DFT results

## Si(100)(2×1) with every dimer capped by OH on one atom and H on the other, the OH groups all on the same side of the row, recoil ejection of SiH from the surface, SiH group with 3 Si–Si bonds to the solid and its Si at 2.04 Å below the outermost atom, launched as a whole along the outward normal, 1.18 nm² surface cell, T = 0 K
r2SCAN molecular dynamics results
remark: not checked against measurements
estimated outward kinetic energy of the ejected SiH after a recoil of 9.598 eV: 0.90 eV

## Si0.5Ge0.5(100)-2×1:H (one per dimer atom) + O (3.3 per nm²), recoil ejection of SiH from the surface, outward normal kick, whole SiH moiety, anchored by 1 Si-Ge and 2 Si-O bonds, Si 1.36 Å below the highest atom, 1.22 nm² cell, 0 K
r2SCAN molecular dynamics results
remark: not checked against measurements
estimated outward kinetic energy of the ejected SiH after a recoil of 15.58 eV: 0.41 eV